First-principles data

interfacial Si vacancy (V_Si) at SiO2/Si(001), model 3, 2.0 Å into the Si from interface 2, Si coordination 4 by r²SCAN (remark: one site in one model; one charge is only metastable; a nearby site is lower; a lower state of another sort isn't counted; the defect moves or rebonds away from this site; includes a wider rearrangement of the stack; not converged with the cell's size; the same calculation in HSE06 missed its lab check) => +2/0 trap level above the silicon valence band edge -0.86 eV